Crystal & Space group & System & Functional & Remark & Result \\
\hline
VMnIr2 & P4/mmm & neutral Mn vacancy, 32-atom cell, from the pure elements & DFT (r2SCAN) & doubtful & formation energy 2.9 eV \\
NbW2S5Te & Cm & sheet, 2 layers & DFT (r2SCAN) & doubtful & work function 5.3 eV \\
orthorhombic VMoB2 & Pmc21, orthorhombic & - & optB88-vdW & doubtful: it includes the strain energy of another functional's geometry & energy of mixing from VB and MoB in the Pnma structure -21.27 meV/atom \\
MnAu2Ag6 & C2/m & (001) surface, 12.1 Å film & DFT (r2SCAN) & - & work function 4.3 eV \\
monoclinic NiVO4 & C2/c, monoclinic & neutral oxygen monovacancy (v_O) (3-fold site), 36-atom cell & DFT-PBEsol & - & largest spin moment on one atom 1.115 μB \\
tetragonal TiIr2Ga & I4/mmm, tetragonal & - & HSE12s & - & density of states within about 0.4 eV of the Fermi level 0.186 states/eV per atom \\
RuPt2Ni2Al5 & P4mm & (110) surface, 4.2 Å film & HSEsol+SOC & - & work function 5.0 eV \\
cubic Zr4As3 & I-43d, cubic & - & HLE17 & - & density of states within about 0.4 eV of the Fermi level 0.694 states/eV per atom \\
(110) tetragonal CaSc2Pt3 surface & P4/mmm, tetragonal & 9.2 Å film & DFT (r2SCAN) & doubtful & density of states within about 0.2 eV of the Fermi level 0.493 states/eV per atom \\
(010) orthorhombic CaMgAuIn surface & Cmc21, orthorhombic & 15.6 Å film & DFT (r2SCAN) & - & computed band gap 0.0 eV \\
orthorhombic Zr2TiCo2Si3 & Cmc21, orthorhombic & - & MACE-MPA-0 (machine-learned potential) & - & volume 15 Å³/atom \\
ZrNb7Ni & Imm2 & - & hybrid DFT (HSE06) & - & density of states within about 0.4 eV of the Fermi level 0.785 states/eV per atom; energy of mixing from Zr8Ni and Nb8Ni in the I4/mmm structure 36.20 meV/atom \\